| formula | symmetry | case | theory | remark | result |
|---|---|---|---|---|---|
| RhAsSe | P213 | -0.75% biaxial strain in the (111) plane | r2SCAN meta-GGA | - | strain energy 1.682 meV/atom; average in-plane stress (tensile positive) -2.067 GPa |
| ordered Y2Se1.5S0.5Te | C2 | - | DFT (PBEsol) | - | atomic volume 30.4 Å^3/atom |
| CsNa2CuO2 | I4/mmm | - | PET-MAD-S 1.6+D3(BJ) (machine-learned potential) | without LO-TO splitting | highest Γ-point phonon frequency 609 1/cm |
| ordered Nb2Mo0.5W0.5CN2 | Cm | - | r2SCAN meta-GGA | - | heat of formation -0.78 eV/atom |
| MgPdCuGe | F-43m | - | MACE-MPA-0 (machine-learned potential) | - | heat of formation -0.33 eV/atom |
| CuAl2Se4 | I-42m | - | DFT-LDA | - | heat of formation -0.60 eV/atom |
| ZrSn2S5Se | P3m1 | - | LDA (VWN) | - | theoretical VBM–CBM gap 0.37 eV |
| Ta6PtAg | Pm-3 | - | HSE06 hybrid DFT | - | theoretical VBM–CBM gap 0.00 eV |